Relaxed structures from a DFT study of an adlayer of MeCp on Si-terminated HfSi(210) (axes b < c < a)

They can include metastable forms and reference structures, such as a clean host or a free molecule. Learned potentials proposed many of the starting structures, and made any amorphous part.

A slab (C30H35Hf48Si48), relaxed in rev-vdW-DF2 with the first 40 atoms held:
161
Lattice="14.6273 0 0 -0.3528 14.6231 0 0 0 25" pbc="T T F"
Si 0.354 1.42 6
Si 6.852 2.216 6
Si 11.236 5.076 6
Si 3.107 5.872 6
Si 7.491 8.732 6
Si 13.99 9.527 6
Si 3.746 12.387 6
Si 10.244 13.183 6
Hf 12.425 0.544 6.156
Hf 2.293 3.295 6.156
Hf 8.68 4.2 6.156
Hf 13.176 6.951 6.156
Hf 4.935 7.856 6.156
Hf 9.431 10.607 6.156
Hf 1.19 11.512 6.156
Hf 5.686 14.262 6.156
Hf 9.094 0.878 6.669
Hf 13.59 3.629 6.669
Hf 5.349 4.534 6.669
Hf 9.845 7.285 6.669
Hf 1.604 8.19 6.669
Hf 6.1 10.94 6.669
Hf 12.486 11.846 6.669
Hf 2.355 14.596 6.669
Si 4.535 1.957 6.825
Si 11.034 2.753 6.825
Si 0.79 5.613 6.825
Si 7.289 6.409 6.825
Si 11.673 9.269 6.825
Si 3.543 10.065 6.825
Si 7.928 12.925 6.825
Si -0.201 13.721 6.825
Si 4.901 0.217 8.543
Si 9.285 3.077 8.543
Si 1.156 3.873 8.543
Si 5.54 6.732 8.543
Si 12.038 7.528 8.543
Si 1.795 10.388 8.543
Si 8.293 11.184 8.543
Si 12.677 14.044 8.543
Hf 0.356 1.292 8.736
Hf 2.983 5.866 8.732
Hf 10.122 13.178 8.728
Hf 6.743 2.195 8.763
Hf 11.21 4.97 8.762
Hf 7.468 8.632 8.775
Hf 13.885 9.502 8.774
Hf 3.718 12.283 8.777
Hf 11.675 1.623 9.196
Hf 3.391 2.571 9.228
Hf 7.92 5.281 9.211
Hf 14.275 6.222 9.196
Hf 4.197 8.937 9.175
Hf 10.528 9.885 9.207
Hf 0.438 12.598 9.215
Hf 6.79 13.544 9.19
Si 13.498 3.606 9.323
Si 5.324 4.441 9.332
Si 12.468 11.752 9.325
Si 9.108 0.775 9.469
Si 9.726 7.301 9.478
Si 1.615 8.079 9.478
Si 5.993 10.95 9.491
Si 2.252 14.613 9.502
Hf 4.86 0.256 11.188
Hf 9.295 3.032 11.174
Hf 1.066 3.906 11.164
Hf 5.58 6.655 11.164
Hf 11.982 7.55 11.175
Hf 1.826 10.327 11.177
Hf 8.234 11.214 11.197
Si 10.808 12.044 11.241
Hf 12.723 13.954 11.166
Si 13.828 1.937 11.25
Si 3.643 4.747 11.289
Si 7.445 1.087 11.389
Si 10.087 5.63 11.367
Si -0.048 8.394 11.396
Si 6.369 9.264 11.391
Si 2.616 12.947 11.376
Hf 5.992 3.313 11.59
Hf 12.349 4.25 11.573
Hf 13.155 10.632 11.586
Si 11.524 1.696 11.905
Si 14.216 6.069 11.937
Si 4.042 8.879 11.851
Si 10.603 9.757 11.949
Si 6.752 13.389 11.869
Si 3.441 2.431 11.978
Si 7.761 5.229 11.963
Si 0.301 12.546 11.972
Hf 9.457 14.224 12.159
Hf 1.341 0.646 12.273
Hf 2.238 6.876 12.281
Hf 8.608 7.893 12.274
Hf 4.811 11.563 12.302
H 13.009 2.771 14.13
H 2.198 4.369 14.149
H 9.205 11.762 14.12
H 2.811 10.175 14.244
C 9.402 12.829 14.197
H 11.64 12.909 14.155
C 10.69 13.436 14.23
H 13.485 0.018 14.282
H 5.553 0.303 14.293
C 14.505 0.384 14.343
H 14.413 3.857 14.266
C 2.246 5.439 14.296
H 4.451 5.838 14.275
H 0.799 9.624 14.328
C 10.858 0.204 14.445
C 0.264 1.753 14.432
H 10.996 5.621 14.436
C 3.434 6.218 14.355
H 11.826 7.194 14.361
H 6.326 7.516 14.399
C 7.398 7.695 14.426
H 7.578 9.932 14.431
C 3.652 10.845 14.362
C 3.562 12.253 14.43
H 2.639 12.806 14.355
H 7.376 13.729 14.447
C 8.443 13.863 14.387
C 9.469 0.483 14.536
H 7.826 1.885 14.49
H 9.437 2.64 14.451
C 1.148 6.312 14.512
C 8.405 6.693 14.507
C 9.448 8.723 14.549
C 8.053 8.959 14.453
C 5.017 10.491 14.523
C 0.683 14.197 14.494
C 2.154 0.442 14.605
H 11.641 0.944 14.578
C 1.675 1.773 14.565
C 13.978 2.918 14.638
H 8.235 5.621 14.58
H 0.102 6.029 14.597
C 9.678 7.323 14.581
C 3.051 7.565 14.595
H 5.431 9.49 14.554
H 10.219 9.483 14.64
H 0.679 13.115 14.585
H 3.19 0.168 14.73
H 2.295 2.649 14.715
C 1.632 7.635 14.691
C 5.753 11.694 14.704
C 4.848 12.792 14.691
C 10.99 6.65 14.831
H 3.737 8.382 14.769
C 8.854 1.805 14.875
H 6.812 11.759 14.936
C 0.774 8.807 15.068
C 5.138 14.201 15.126
H 14.35 8.493 15.151
H 13.775 3.045 15.716
H 6.08 14.254 15.686
H 4.359 14.548 15.819
H 11.194 6.598 15.914
H 8.819 1.946 15.97
H 1.084 9.224 16.039

A slab (C36H42Hf48Si48), relaxed in rev-vdW-DF2 with the first 40 atoms held:
174
Lattice="14.6273 0 0 -0.3528 14.6231 0 0 0 25" pbc="T T F"
Si 0.354 1.42 6
Si 6.852 2.216 6
Si 11.236 5.076 6
Si 3.107 5.872 6
Si 7.491 8.732 6
Si 13.99 9.527 6
Si 3.746 12.387 6
Si 10.244 13.183 6
Hf 12.425 0.544 6.156
Hf 2.293 3.295 6.156
Hf 8.68 4.2 6.156
Hf 13.176 6.951 6.156
Hf 4.935 7.856 6.156
Hf 9.431 10.607 6.156
Hf 1.19 11.512 6.156
Hf 5.686 14.262 6.156
Hf 9.094 0.878 6.669
Hf 13.59 3.629 6.669
Hf 5.349 4.534 6.669
Hf 9.845 7.285 6.669
Hf 1.604 8.19 6.669
Hf 6.1 10.94 6.669
Hf 12.486 11.846 6.669
Hf 2.355 14.596 6.669
Si 4.535 1.957 6.825
Si 11.034 2.753 6.825
Si 0.79 5.613 6.825
Si 7.289 6.409 6.825
Si 11.673 9.269 6.825
Si 3.543 10.065 6.825
Si 7.928 12.925 6.825
Si -0.201 13.721 6.825
Si 4.901 0.217 8.543
Si 9.285 3.077 8.543
Si 1.156 3.873 8.543
Si 5.54 6.732 8.543
Si 12.038 7.528 8.543
Si 1.795 10.388 8.543
Si 8.293 11.184 8.543
Si 12.677 14.044 8.543
Hf 0.353 1.293 8.736
Hf 7.481 8.623 8.744
Hf 10.121 13.177 8.72
Hf 6.747 2.19 8.757
Hf 11.217 4.968 8.758
Hf 3.01 5.845 8.769
Hf 13.886 9.499 8.757
Hf 3.725 12.287 8.784
Hf 11.677 1.621 9.209
Hf 3.393 2.592 9.179
Hf 7.931 5.286 9.197
Hf 14.275 6.219 9.203
Hf 4.198 8.941 9.185
Hf 10.527 9.882 9.189
Hf 0.441 12.599 9.212
Hf 6.789 13.537 9.22
Si 13.497 3.604 9.327
Si 12.474 11.749 9.313
Si 6.001 10.94 9.426
Si 9.123 0.771 9.472
Si 5.36 4.426 9.489
Si 9.735 7.297 9.464
Si 1.623 8.069 9.464
Si 2.254 14.611 9.492
Hf 4.856 0.261 11.204
Hf 9.32 3.041 11.173
Hf 1.073 3.911 11.154
Hf 5.572 6.673 11.186
Hf 11.985 7.538 11.168
Hf 1.832 10.319 11.169
Hf 8.225 11.235 11.183
Si 10.812 12.029 11.19
Hf 12.728 13.948 11.165
Si 7.461 1.092 11.293
Si 13.834 1.934 11.284
Si -0.059 8.388 11.34
Si 6.374 9.258 11.279
Si 3.666 4.768 11.394
Si 10.082 5.633 11.375
Si 2.617 12.944 11.373
Hf 12.346 4.247 11.576
Hf 13.159 10.619 11.565
Si 11.514 1.679 11.918
Si 3.338 2.44 11.858
Si 7.758 5.225 11.885
Si 4.066 8.933 11.876
Si 10.623 9.754 11.917
Si 14.217 6.057 11.954
Hf 4.892 11.575 11.97
Si 0.303 12.523 11.969
Si 6.791 13.445 11.983
Hf 8.607 7.929 12.181
Hf 9.512 14.161 12.23
Hf 1.359 0.613 12.271
Hf 5.978 3.205 12.306
Hf 2.207 6.956 12.251
H 7.91 1.327 13.875
H 11.466 12.181 13.913
H 5.342 0.596 13.963
C 5.716 1.607 14.144
C 7.087 1.971 14.146
H 2.945 11.219 14.129
H 8.819 11.728 14.115
C 10.705 12.926 14.124
H 12.805 2.206 14.205
H 6.255 7.725 14.228
H 5.323 9.949 14.162
H 7.534 10.074 14.22
C 9.31 12.691 14.213
H 2.777 4.723 14.346
C 7.331 7.855 14.28
H 13.857 8.38 14.321
C 8.009 9.104 14.29
C 2.501 5.771 14.398
H 4.486 6.798 14.356
C 8.315 6.837 14.425
C 3.407 6.869 14.391
H 11.743 7.245 14.363
C 5.178 11.006 14.392
C 10.927 14.291 14.408
C 0.163 0.047 14.45
H 12.236 0.167 14.474
C 2.374 0.663 14.512
C 0.207 1.469 14.502
C 1.573 1.838 14.505
H 14.023 3.457 14.507
H 10.866 5.702 14.485
H 8.127 5.775 14.517
C 1.19 6.299 14.514
C 9.596 7.444 14.531
C 2.646 8.064 14.496
C 9.394 8.847 14.453
C 3.894 11.644 14.459
H 1.422 13.127 14.527
H 13.56 14.035 14.473
C 1.14 14.173 14.486
H 3.45 0.611 14.589
H 10.013 2.469 14.603
C 4.985 2.739 14.609
H 1.915 2.866 14.569
C 7.194 3.306 14.589
H 0.274 5.721 14.607
C 1.271 7.72 14.58
H 3.046 9.07 14.591
H 10.173 9.597 14.566
H 0.403 9.693 14.584
C 8.682 13.918 14.585
C 10.044 0.292 14.727
H 8.129 3.835 14.749
C 13.722 2.431 14.771
H 3.924 2.773 14.829
C 10.882 6.746 14.838
H 7.627 14.024 14.819
C 5.899 3.78 14.924
C 0.145 8.661 14.867
C 6.054 11.767 15.236
C 9.959 1.656 15.347
C 4.025 12.762 15.314
H 6.1 5.873 15.514
H 7.09 11.529 15.468
H 3.22 13.413 15.637
H 13.471 2.416 15.846
C 5.612 4.942 15.822
C 5.349 12.831 15.804
H 9.036 1.775 15.927
H 4.538 5.124 15.93
H 11.065 6.735 15.926
H -0.092 8.654 15.944
H 10.808 1.795 16.033
H 6.35 0.213 16.361
H 6.004 4.701 16.826
C 5.869 13.83 16.796
H 6.842 13.516 17.2
H 5.175 13.939 17.644

A slab (C36H42Hf48Si48), relaxed in rev-vdW-DF2 with the first 40 atoms held:
174
Lattice="14.6273 0 0 -0.3528 14.6231 0 0 0 25" pbc="T T F"
Si 0.354 1.42 6
Si 6.852 2.216 6
Si 11.236 5.076 6
Si 3.107 5.872 6
Si 7.491 8.732 6
Si 13.99 9.527 6
Si 3.746 12.387 6
Si 10.244 13.183 6
Hf 12.425 0.544 6.156
Hf 2.293 3.295 6.156
Hf 8.68 4.2 6.156
Hf 13.176 6.951 6.156
Hf 4.935 7.856 6.156
Hf 9.431 10.607 6.156
Hf 1.19 11.512 6.156
Hf 5.686 14.262 6.156
Hf 9.094 0.878 6.669
Hf 13.59 3.629 6.669
Hf 5.349 4.534 6.669
Hf 9.845 7.285 6.669
Hf 1.604 8.19 6.669
Hf 6.1 10.94 6.669
Hf 12.486 11.846 6.669
Hf 2.355 14.596 6.669
Si 4.535 1.957 6.825
Si 11.034 2.753 6.825
Si 0.79 5.613 6.825
Si 7.289 6.409 6.825
Si 11.673 9.269 6.825
Si 3.543 10.065 6.825
Si 7.928 12.925 6.825
Si -0.201 13.721 6.825
Si 4.901 0.217 8.543
Si 9.285 3.077 8.543
Si 1.156 3.873 8.543
Si 5.54 6.732 8.543
Si 12.038 7.528 8.543
Si 1.795 10.388 8.543
Si 8.293 11.184 8.543
Si 12.677 14.044 8.543
Hf 11.214 4.974 8.747
Hf 7.49 8.607 8.72
Hf 13.883 9.507 8.749
Hf 10.119 13.179 8.742
Hf 0.331 1.322 8.759
Hf 6.752 2.184 8.785
Hf 3.009 5.842 8.771
Hf 3.721 12.285 8.771
Hf 11.682 1.629 9.179
Hf 3.392 2.587 9.185
Hf 7.939 5.286 9.181
Hf 14.281 6.23 9.189
Hf 4.194 8.937 9.194
Hf 10.529 9.885 9.205
Hf 0.435 12.592 9.202
Hf 6.794 13.541 9.216
Si 6.009 10.924 9.316
Si 12.464 11.754 9.329
Si 9.112 0.773 9.497
Si 13.473 3.646 9.469
Si 5.363 4.427 9.485
Si 9.739 7.307 9.469
Si 1.628 8.075 9.46
Si 2.233 14.611 9.483
Hf 4.833 0.234 11.192
Hf 9.331 3.024 11.184
Hf 1.084 3.901 11.175
Hf 5.573 6.665 11.196
Hf 11.994 7.548 11.17
Si 6.35 9.256 11.204
Hf 1.82 10.325 11.168
Hf 8.212 11.217 11.163
Hf 12.702 13.962 11.152
Si 13.823 1.973 11.323
Si 10.093 5.636 11.29
Si -0.061 8.383 11.32
Si 10.785 12.042 11.294
Si 7.436 1.096 11.394
Si 3.648 4.777 11.39
Si 2.595 12.939 11.401
Hf 13.131 10.606 11.572
Hf 4.877 11.579 11.572
Si 11.523 1.59 11.864
Si 3.336 2.424 11.866
Si 7.802 5.263 11.869
Si 14.236 6.055 11.877
Si 4.079 9.014 11.923
Si 10.575 9.707 11.917
Si 0.274 12.515 11.947
Si 6.773 13.376 11.97
Hf 2.23 7.022 12.245
Hf 8.5 7.955 12.247
Hf 1.344 0.561 12.262
Hf 5.973 3.281 12.276
Hf 12.264 4.235 12.316
Hf 9.442 14.161 12.338
H 4.527 0.242 13.796
H 10.587 6.284 13.838
H 13.562 1.545 14.032
H 9.714 3.722 13.975
H 6.268 9.502 13.954
H 13.761 8.418 14.086
C 14.537 1.116 14.23
C 10.72 4.075 14.199
C 11.161 5.429 14.161
H 6.329 6.812 14.238
C 7.143 8.898 14.176
H 12.334 12.062 14.192
H 5.828 14.487 14.248
C 1.116 1.851 14.349
H 1.215 2.931 14.291
C 7.17 7.491 14.319
H 7.938 1.945 14.387
C 5.702 1.964 14.421
C 7.019 2.511 14.43
C 8.457 9.375 14.393
H 8.773 10.409 14.389
H 10.975 10.945 14.353
H 13.776 13.55 14.426
C -0.14 14.37 14.422
H 12.158 0.145 14.531
C 5.342 0.516 14.497
C 4.804 3.069 14.496
C 6.928 3.918 14.539
H 2.903 4.947 14.466
H 0.353 5.75 14.497
C 2.564 5.977 14.455
C 1.212 6.404 14.474
C 3.379 7.144 14.461
H 4.459 7.195 14.514
C 1.175 7.828 14.515
C 2.518 8.275 14.485
H 2.833 9.314 14.535
C 10.429 13.027 14.521
C 10.786 14.399 14.513
C 9.954 0.559 14.598
C 2.155 0.923 14.613
H 3.725 3.016 14.574
C 5.559 4.268 14.564
H 7.764 4.598 14.619
C 12.485 5.477 14.647
H 11.455 8.59 14.557
H 0.212 9.751 14.557
H 8.386 12.085 14.614
H 2.963 12.902 14.602
C 9.009 12.969 14.556
C 8.505 14.289 14.634
H 9.9 1.635 14.698
C 11.803 3.304 14.706
H 5.145 5.26 14.69
C 8.497 7.113 14.659
C 9.303 8.281 14.732
C -0.024 8.691 14.745
C 11.38 11.895 14.721
C 1.256 14.235 14.661
H 13.054 6.389 14.796
H 1.395 12.091 14.768
H 7.47 14.554 14.787
H 3.172 1.175 14.856
H 8.828 6.121 14.94
H 11.782 2.252 14.962
C 12.876 4.172 15.042
C 1.968 12.981 15.066
C 10.68 8.395 15.318
H 4.986 0.242 15.507
H 0.316 4.245 15.793
H 14.259 8.599 15.789
H 11.604 11.783 15.796
H 10.952 7.481 15.861
C 13.953 3.838 16.032
H 10.711 9.231 16.033
H 14.052 2.757 16.175
H 2.101 12.952 16.16
H 13.662 4.277 17.002

A slab (C36H42Hf48Si48), relaxed in rev-vdW-DF2 with the first 40 atoms held:
174
Lattice="14.6273 0 0 -0.3528 14.6231 0 0 0 25" pbc="T T F"
Si 0.354 1.42 6
Si 6.852 2.216 6
Si 11.236 5.076 6
Si 3.107 5.872 6
Si 7.491 8.732 6
Si 13.99 9.527 6
Si 3.746 12.387 6
Si 10.244 13.183 6
Hf 12.425 0.544 6.156
Hf 2.293 3.295 6.156
Hf 8.68 4.2 6.156
Hf 13.176 6.951 6.156
Hf 4.935 7.856 6.156
Hf 9.431 10.607 6.156
Hf 1.19 11.512 6.156
Hf 5.686 14.262 6.156
Hf 9.094 0.878 6.669
Hf 13.59 3.629 6.669
Hf 5.349 4.534 6.669
Hf 9.845 7.285 6.669
Hf 1.604 8.19 6.669
Hf 6.1 10.94 6.669
Hf 12.486 11.846 6.669
Hf 2.355 14.596 6.669
Si 4.535 1.957 6.825
Si 11.034 2.753 6.825
Si 0.79 5.613 6.825
Si 7.289 6.409 6.825
Si 11.673 9.269 6.825
Si 3.543 10.065 6.825
Si 7.928 12.925 6.825
Si -0.201 13.721 6.825
Si 4.901 0.217 8.543
Si 9.285 3.077 8.543
Si 1.156 3.873 8.543
Si 5.54 6.732 8.543
Si 12.038 7.528 8.543
Si 1.795 10.388 8.543
Si 8.293 11.184 8.543
Si 12.677 14.044 8.543
Hf 0.355 1.293 8.736
Hf 2.993 5.86 8.741
Hf 7.484 8.621 8.748
Hf 10.118 13.18 8.729
Hf 6.747 2.193 8.759
Hf 11.218 4.968 8.76
Hf 13.883 9.502 8.765
Hf 3.729 12.28 8.779
Hf 11.679 1.623 9.21
Hf 3.392 2.583 9.203
Hf 7.925 5.279 9.199
Hf 14.276 6.221 9.203
Hf 4.198 8.938 9.181
Hf 10.526 9.888 9.205
Hf 0.438 12.597 9.205
Hf 6.787 13.54 9.226
Si 13.5 3.604 9.326
Si 12.467 11.756 9.323
Si 5.335 4.439 9.406
Si 6.007 10.932 9.426
Si 9.114 0.777 9.476
Si 9.738 7.3 9.467
Si 1.619 8.078 9.467
Si 2.256 14.606 9.483
Hf 4.852 0.26 11.203
Hf 9.33 3.045 11.168
Hf 1.066 3.917 11.158
Hf 5.582 6.658 11.177
Hf 11.99 7.558 11.175
Hf 1.833 10.324 11.169
Hf 8.221 11.244 11.19
Si 10.801 12.061 11.246
Hf 12.734 13.954 11.165
Si 7.452 1.102 11.335
Si 13.849 1.934 11.286
Si 3.64 4.767 11.318
Si 6.385 9.243 11.301
Si 10.107 5.641 11.361
Si -0.049 8.399 11.369
Si 2.623 12.936 11.358
Hf 12.363 4.253 11.58
Hf 13.151 10.63 11.578
Si 11.542 1.696 11.928
Si 3.384 2.454 11.916
Hf 5.978 3.305 11.878
Si 7.805 5.259 11.912
Si 4.062 8.923 11.865
Si 10.611 9.773 11.94
Si 0.304 12.523 11.947
Si 14.224 6.074 11.952
Hf 4.885 11.557 11.952
Si 6.758 13.443 11.979
Hf 1.398 0.602 12.222
Hf 2.244 6.933 12.248
Hf 8.616 7.927 12.231
Hf 9.465 14.237 12.219
H 7.39 2.849 13.799
H 5.321 9.963 14.056
H 11.458 12.528 14.08
H 13.149 2.517 14.231
C 6.351 2.924 14.156
H 2.866 11.05 14.187
H 8.85 11.856 14.178
C 10.626 13.215 14.219
H 2.479 4.557 14.291
C 2.386 5.636 14.347
H 4.52 6.265 14.316
H 11.844 7.473 14.291
C 5.122 11.008 14.309
C 9.25 12.865 14.253
C 0.16 0.161 14.384
C 2.448 0.385 14.437
H 5.82 0.743 14.379
H 9.697 2.674 14.391
H 14.518 3.636 14.415
C 3.474 6.552 14.354
H 6.334 7.46 14.358
C 7.395 7.693 14.37
C 7.958 8.998 14.382
H 7.404 9.926 14.353
C 1.036 14.064 14.402
H 13.448 14.331 14.405
H 3.507 0.16 14.471
C 0.452 1.554 14.462
C 1.866 1.678 14.477
H 11.111 5.859 14.473
C 1.191 6.387 14.5
C 8.471 6.763 14.468
C 9.695 7.484 14.544
C 2.939 7.861 14.51
H 14.197 8.678 14.497
C 9.365 8.865 14.494
H 0.913 9.845 14.525
C 3.791 11.51 14.535
H 1.146 12.985 14.451
C 8.503 14.053 14.521
C 10.718 14.609 14.452
H 11.985 0.563 14.555
H 2.425 2.601 14.6
H 8.386 5.683 14.56
H 0.187 5.984 14.607
C 1.524 7.769 14.597
H 3.508 8.78 14.633
H 10.076 9.681 14.598
C 9.767 0.515 14.658
C 5.671 1.774 14.705
C 14.116 2.664 14.739
H 7.431 14.103 14.692
C 11.049 6.906 14.806
C 5.919 4.061 14.937
H 6.325 5.068 14.869
C 0.569 8.876 14.918
C 9.478 1.9 15.149
C 5.984 11.757 15.19
H 7.051 11.601 15.329
H 8.431 2.003 15.459
C 3.879 12.532 15.496
C 4.839 2.216 15.727
H 13.921 2.726 15.824
C 4.984 3.628 15.879
H 11.276 6.934 15.886
C 5.23 12.677 15.913
H 3.038 13.073 15.924
H 10.115 2.122 16.02
H 0.46 8.979 16.011
H 4.175 1.595 16.329
H 6.201 0.015 16.636
H 3.214 4.469 16.813
C 4.311 4.456 16.93
H 4.653 5.5 16.904
C 5.744 13.597 16.98
H 6.73 13.265 17.338
H 5.062 13.615 17.844
H 4.519 4.057 17.936

A slab (C36H42Hf48Si48), relaxed in rev-vdW-DF2 with the first 40 atoms held:
174
Lattice="14.6273 0 0 -0.3528 14.6231 0 0 0 25" pbc="T T F"
Si 0.354 1.42 6
Si 6.852 2.216 6
Si 11.236 5.076 6
Si 3.107 5.872 6
Si 7.491 8.732 6
Si 13.99 9.527 6
Si 3.746 12.387 6
Si 10.244 13.183 6
Hf 12.425 0.544 6.156
Hf 2.293 3.295 6.156
Hf 8.68 4.2 6.156
Hf 13.176 6.951 6.156
Hf 4.935 7.856 6.156
Hf 9.431 10.607 6.156
Hf 1.19 11.512 6.156
Hf 5.686 14.262 6.156
Hf 9.094 0.878 6.669
Hf 13.59 3.629 6.669
Hf 5.349 4.534 6.669
Hf 9.845 7.285 6.669
Hf 1.604 8.19 6.669
Hf 6.1 10.94 6.669
Hf 12.486 11.846 6.669
Hf 2.355 14.596 6.669
Si 4.535 1.957 6.825
Si 11.034 2.753 6.825
Si 0.79 5.613 6.825
Si 7.289 6.409 6.825
Si 11.673 9.269 6.825
Si 3.543 10.065 6.825
Si 7.928 12.925 6.825
Si -0.201 13.721 6.825
Si 4.901 0.217 8.543
Si 9.285 3.077 8.543
Si 1.156 3.873 8.543
Si 5.54 6.732 8.543
Si 12.038 7.528 8.543
Si 1.795 10.388 8.543
Si 8.293 11.184 8.543
Si 12.677 14.044 8.543
Hf 0.353 1.292 8.736
Hf 7.48 8.623 8.743
Hf 10.121 13.178 8.72
Hf 6.747 2.191 8.757
Hf 11.217 4.969 8.758
Hf 3.009 5.846 8.771
Hf 13.886 9.5 8.756
Hf 3.725 12.287 8.784
Hf 11.678 1.621 9.208
Hf 3.392 2.593 9.179
Hf 7.931 5.286 9.196
Hf 14.274 6.219 9.201
Hf 4.197 8.942 9.187
Hf 10.527 9.883 9.19
Hf 0.441 12.6 9.213
Hf 6.789 13.538 9.222
Si 13.497 3.604 9.327
Si 12.474 11.751 9.313
Si 6.001 10.94 9.424
Si 9.123 0.772 9.472
Si 5.359 4.428 9.49
Si 9.734 7.298 9.463
Si 1.622 8.07 9.464
Si 2.255 14.611 9.492
Hf 4.858 0.262 11.204
Hf 9.319 3.043 11.172
Hf 1.072 3.913 11.154
Hf 5.57 6.675 11.186
Hf 11.983 7.54 11.166
Hf 1.832 10.32 11.169
Hf 8.225 11.235 11.183
Si 10.811 12.031 11.192
Hf 12.729 13.949 11.165
Si 7.462 1.093 11.294
Si 13.836 1.936 11.285
Si -0.062 8.39 11.332
Si 6.372 9.259 11.276
Si 3.662 4.775 11.405
Si 10.081 5.635 11.374
Si 2.618 12.944 11.374
Hf 12.345 4.249 11.575
Hf 13.159 10.621 11.565
Si 11.516 1.685 11.914
Si 3.341 2.444 11.857
Si 7.758 5.229 11.882
Si 4.065 8.934 11.882
Si 10.622 9.757 11.919
Si 14.214 6.059 11.951
Hf 4.896 11.579 11.968
Si 0.304 12.525 11.972
Si 6.797 13.448 11.988
Hf 8.603 7.93 12.179
Hf 9.518 14.169 12.23
Hf 1.363 0.616 12.271
Hf 5.98 3.208 12.305
Hf 2.196 6.965 12.261
H 7.924 1.349 13.883
H 11.495 12.212 13.916
H 5.362 0.601 13.975
C 7.097 1.989 14.15
H 2.945 11.26 14.142
H 8.854 11.748 14.136
C 10.731 12.956 14.125
C 5.728 1.616 14.15
H 12.824 2.228 14.195
H 6.224 7.834 14.209
H 5.319 9.981 14.164
H 7.606 10.121 14.213
C 9.338 12.715 14.225
C 7.305 7.915 14.269
H 13.753 8.296 14.284
C 8.04 9.132 14.282
H 2.818 4.781 14.387
C 2.501 5.818 14.426
H 4.44 6.929 14.413
C 8.239 6.854 14.422
C 3.359 6.953 14.425
H 11.687 7.111 14.418
C 5.181 11.041 14.385
C 10.948 14.324 14.399
C 0.177 0.056 14.457
H 12.256 0.205 14.456
C 2.388 0.673 14.506
C 0.22 1.479 14.503
C 1.587 1.848 14.499
H 14.044 3.469 14.522
H 10.741 5.606 14.469
H 8 5.803 14.513
C 1.166 6.293 14.518
C 9.547 7.4 14.536
C 2.548 8.116 14.502
C 9.412 8.811 14.455
C 3.896 11.677 14.476
H 1.437 13.137 14.531
H 13.573 14.044 14.488
C 1.154 14.183 14.488
H 3.464 0.62 14.579
H 10.018 2.497 14.582
C 4.989 2.747 14.606
H 1.928 2.877 14.555
C 7.195 3.329 14.584
H 0.275 5.677 14.603
C 1.188 7.717 14.573
H 2.907 9.138 14.589
H 10.225 9.523 14.571
H 0.246 9.654 14.564
C 8.706 13.941 14.591
C 10.065 0.321 14.721
H 8.127 3.863 14.74
C 13.736 2.441 14.772
H 3.929 2.777 14.824
C 0.022 8.612 14.843
H 7.652 14.043 14.829
C 5.895 3.798 14.911
C 10.793 6.637 14.854
C 6.066 11.797 15.229
C 9.975 1.689 15.333
C 4.035 12.786 15.338
H 6.013 5.918 15.421
H 7.103 11.556 15.45
H 3.234 13.435 15.675
H 13.475 2.417 15.844
C 5.591 4.975 15.783
C 5.365 12.854 15.814
H 9.056 1.806 15.919
H 4.514 5.106 15.929
H 10.943 6.584 15.946
H 14.398 8.595 15.917
H 10.83 1.838 16.01
H 6.381 0.23 16.372
H 6.037 4.795 16.776
C 5.892 13.847 16.806
H 6.863 13.526 17.212
H 5.198 13.962 17.653
